Simulation summary

We ran ωB97X-D3(BJ) on the reactant complex of the gas-phase protolysis MoCp2Cl2 + HCOOH → Mo(HCOO)CpCl2 + CpH (singlet) and found that its ΔS with respect to the free reactants at 298 K and 1 bar is -164.3 J/(mol K), its Cl–H distance for the extra bond between the two reactants is 2.08 Å, its Cl-H Mayer bond order (extra bond between the reactants) is 0.18 and its Hirshfeld group charge Q of the atoms originating from the first reactant is 0.08 e.

We ran ωB97X-D3(BJ) on the reactant complex of the gas-phase protolysis Ti(NH2)CpCl2 + NH3 → Ti(NH2)2CpCl + HCl (singlet) and found that its ΔS with respect to the free reactants at 298 K and 1 bar is -150.0 J/(mol K) and its Hirshfeld group charge Q of the atoms originating from the first reactant is -0.24 e.

When an intermediate in the formation of SiH₂(NH₂)₂ and HI from SiH₂INH₂ and NH₃ by vapor-phase protonolysis (singlet, whose only reacting bonds are the old H-N and the new Si-N) is calculated with ωB97X-D3(BJ), the ΔS with respect to the free reactants at 298 K and 1 bar is -139.0 J/(mol K) and the Hirshfeld group charge Q of the atoms originating from the first reactant is -0.33 e.

We ran ωB97X-D3(BJ) on the product complex of the gas-phase protolysis MgCp2 + HI → MgCpI + CpH (singlet) and found that its ΔS with respect to the free reactants at 298 K and 1 bar is -108.4 J/(mol K) and its Hirshfeld group charge Q of the atoms originating from the first reactant is 0.30 e.

We ran ωB97X-D3(BJ) on the reactant adduct in the vapor-phase protolysis step WOF₄ + CH₃SH → WO(CH₃S)F₃ + HF (singlet) and found that its ΔS with respect to the free reactants at 298 K and 1 bar is -149.6 J/(mol K) and its Hirshfeld group charge Q of the atoms originating from the first reactant is -0.23 e.

We ran ωB97X-D3(BJ) on the reactant complex of the gas-phase insertion Ti(CH3)Cl3 + SiCl2 → Ti(SiCl3)(CH3)Cl2 (singlet) and found that its ΔS with respect to the free reactants at 298 K and 1 bar is -177.0 J/(mol K), its Ti–Cl bond length for the shorter additional bond between the two reactants is 2.59 Å, its Ti–Cl Mayer bond order (shorter extra bond linking the reactants) is 0.44, its titanium–chlorine interatomic distance (longer additional reactant–reactant bond) is 2.60 Å, its bond order (Mayer) of the longer extra titanium–chlorine bond joining the two reactants is 0.44 and its Hirshfeld group charge Q of the atoms originating from the first reactant is -0.07 e.

We ran ωB97X-D3(BJ) on the reactant complex of the gas-phase oxidative addition Rh(hfac)(CO) + N2H4 → Rh(hfac)(NH2)2(CO) (singlet; hfac: hexafluoroacetylacetonate) and found that its ΔS with respect to the free reactants at 298 K and 1 bar is -169.6 J/(mol K) and its Hirshfeld group charge Q of the atoms originating from the first reactant is -0.26 e.

When the reactant complex of the gas-phase ligand exchange Ir(Me-amd)(CO)2 + SiH2Cl2 → IrCl(CO)2 + SiH2ClN(C(CH3)(NCH3))(CH3) (singlet; Me-amd: N,N'-dimethylacetamidinate) is calculated with ωB97X-D3(BJ), the ΔS with respect to the free reactants at 298 K and 1 bar is -168.7 J/(mol K) and the Hirshfeld group charge Q of the atoms originating from the first reactant is 0.08 e.

When an intermediate of the gas-phase reaction Hf(MeCp)2(CH3)2 + HOSiH2OSiH2OH → Hf(OSiH2OSiH2OH)(MeCp)2(CH3) + CH4 (singlet, whose only reacting bonds are the old H-O and the new H-C; path: direct proton transfer from the second OH; second reactant: a molecular model of a pair of neighbouring silanols; surface modeled: silica) is calculated with ωB97X-D3(BJ), the ΔS with respect to the free reactants at 298 K and 1 bar is -164.8 J/(mol K), the Hf–O distance for the extra bond between the two reactants is 2.01 Å, the Hf-O Mayer bond order (extra bond between the reactants) is 0.76 and the Hirshfeld group charge Q of the atoms originating from the first reactant is 0.31 e.

We ran ωB97X-D3(BJ) (ωB97X-V for some structures) on the reactant complex of the gas-phase reaction Ru(cymene) + Si(OH)3(Si(OH)3) → Ru(Si(OH)3)2(cymene) (triplet; second reactant: a molecular model of an oxygen vacancy, which is an Si-Si bond; surface modeled: silica; cymene: p-cymene) and found that its ΔS with respect to the free reactants at 298 K and 1 bar is -202.4 J/(mol K).

When the reactant adduct in the vapor-phase ligand-exchange step WHCl₄ + AlH₃ → WH₂Cl₃ + AlH₂Cl (doublet) is calculated with ωB97X-D3(BJ), the ΔS with respect to the free reactants at 298 K and 1 bar is -162.8 J/(mol K), the W–Al distance for the extra bond between the two reactants is 2.79 Å, the W-Al Mayer bond order (extra bond between the reactants) is 0.41, the H–Al distance for the extra bond between the two reactants is 1.73 Å, the H-Al Mayer bond order (extra bond between the reactants) is 0.38 and the Hirshfeld group charge Q of the atoms originating from the first reactant is -0.07 e.

We ran ωB97X-D3(BJ) on an intermediate of the gas-phase ligand exchange AlH(CH3)2 + Al(N(CH3)2)3 → AlH(N(CH3)2)(CH3) + Al(N(CH3)2)2(CH3) (singlet, with both the old and the new bonds) and found that its ΔS with respect to the free reactants at 298 K and 1 bar is -199.8 J/(mol K), its r(Al–Al) for the extra bond between the two reactant fragments is 2.66 Å, its Mayer bond order of the additional Al–Al bond between the two reactants is 0.17 and its Hirshfeld group charge Q of the atoms originating from the first reactant is -0.02 e.

When the reactant adduct in the vapor-phase protolysis step GaF₃ + PH₃ → Ga(PH₂)F₂ + HF (singlet) is calculated with ωB97X-D3(BJ), the ΔS with respect to the free reactants at 298 K and 1 bar is -132.7 J/(mol K) and the Hirshfeld group charge Q of the atoms originating from the first reactant is -0.39 e.

We ran ωB97X-D3(BJ) on the reactant complex of the gas-phase reaction Ru(C2H5)Cp(CO) + Si(NH2)(OSiH3)3 → RuH(NHSi(OSiH3)3)(C2H5)Cp(CO) (singlet; second reactant: a molecular model of an amino group on oxide; surface modeled: silicon oxynitride) and found that its ΔS with respect to the free reactants at 298 K and 1 bar is -221.5 J/(mol K) and its Hirshfeld group charge Q of the atoms originating from the first reactant is -0.11 e.

We ran ωB97X-D3(BJ) on an intermediate of the gas-phase insertion TiBr4 + GeH2 → Ti(GeH2Br)Br3 (singlet, with both the old and the new bonds, off the path) and found that its ΔS with respect to the free reactants at 298 K and 1 bar is -153.7 J/(mol K), its Ti–H distance for the extra bond between the two reactants is 1.95 Å, its Ti-H Mayer bond order (extra bond between the reactants) is 0.33 and its Hirshfeld group charge Q of the atoms originating from the first reactant is -0.12 e.

When the reactant complex of the gas-phase ligand exchange TaH(CH3)3Cl + AlH3 → TaH2(CH3)3 + AlH2Cl (singlet) is calculated with ωB97X-D3(BJ), the ΔS with respect to the free reactants at 298 K and 1 bar is -158.7 J/(mol K), the Ta–Al distance for the extra bond between the two reactants is 2.83 Å, the Ta-Al Mayer bond order (extra bond between the reactants) is 0.45, the H–Al distance for the extra bond between the two reactants is 1.69 Å, the H-Al Mayer bond order (extra bond between the reactants) is 0.46 and the Hirshfeld group charge Q of the atoms originating from the first reactant is 0.03 e.

When the reactant complex of the gas-phase oxidative addition Ru(Me-amd)2(CO) + CH4 → RuH(Me-amd)2(CH3)(CO) (singlet; Me-amd: N,N'-dimethylacetamidinate) is calculated with ωB97X-D3(BJ), the ΔS with respect to the free reactants at 298 K and 1 bar is -109.8 J/(mol K) and the Hirshfeld group charge Q of the atoms originating from the first reactant is -0.04 e.

When the reactant complex (RC) for IrCl(CO)₃ + (CH₃)₃CNH₂ → Ir((CH₃)₃CNH)(CO)₃ + HCl (protolysis, gas phase) (singlet) is calculated with ωB97X-D3(BJ), the ΔS with respect to the free reactants at 298 K and 1 bar is -169.5 J/(mol K) and the Hirshfeld group charge Q of the atoms originating from the first reactant is -0.22 e.

We ran ωB97X-D3(BJ) on the product complex of the gas-phase ligand exchange Nb((CH3)3CN)(N(CH3)2)3 + Al(CH3)2Cl → Nb((CH3)3CN)(N(CH3)2)2Cl + Al(N(CH3)2)(CH3)2 (singlet) and found that its ΔS with respect to the free reactants at 298 K and 1 bar is -236.0 J/(mol K), its N–Al distance for the extra bond between the two reactants is 1.94 Å, its N-Al Mayer bond order (extra bond between the reactants) is 0.56 and its Hirshfeld group charge Q of the atoms originating from the first reactant is 0.32 e.

We ran ωB97X-D3(BJ) on the reactant adduct in the vapor-phase protolysis step Ti(OH)₂I₂ + H₂O → Ti(OH)₃I + HI (singlet) and found that its ΔS with respect to the free reactants at 298 K and 1 bar is -141.9 J/(mol K) and its Hirshfeld group charge Q of the atoms originating from the first reactant is -0.17 e.

We ran ωB97X-D3(BJ) on an intermediate of the gas-phase ligand exchange Cu(P(CH3)3)(acac) + Al(CH3)3 → Cu(P(CH3)3)(CH3) + Al(acac)(CH3)2 (singlet, with both the old and the new bonds, off the path; acac: acetylacetonate) and found that its ΔS with respect to the free reactants at 298 K and 1 bar is -200.1 J/(mol K) and its Hirshfeld group charge Q of the atoms originating from the first reactant is 0.30 e.

We ran ωB97X-D3(BJ) on the product adduct Zr(N(CH₃)₂)3I···HN(CH₃)₂ of the gas-phase protolysis of Zr(N(CH₃)₂)4 by HI (singlet) and found that its ΔS with respect to the free reactants at 298 K and 1 bar is -163.1 J/(mol K) and its Hirshfeld group charge Q of the atoms originating from the first reactant is 0.15 e.

When the reactant complex of the gas-phase protolysis Ir(EtCp)(CO)2 + HCl → IrCl(CO)2 + EtCpH (singlet; EtCpH: 1-ethylcyclopentadiene) is calculated with ωB97X-D3(BJ), the ΔS with respect to the free reactants at 298 K and 1 bar is -135.7 J/(mol K) and the Hirshfeld group charge Q of the atoms originating from the first reactant is 0.09 e.

We ran ωB97X-D3(BJ) on the reactant adduct of the vapor-phase abstraction step MoF₅ + SiCl₃ → MoF₄ + SiCl₃F (triplet) and found that its ΔS with respect to the free reactants at 298 K and 1 bar is -164.3 J/(mol K), its Mo–Cl distance for the extra bond between the two reactants is 2.67 Å, its Mo-Cl Mayer bond order (extra bond between the reactants) is 0.42, its Hirshfeld group charge Q of the atoms originating from the first reactant is -0.17 e and its integrated spin density on the atoms of reactant 1 is 1.03.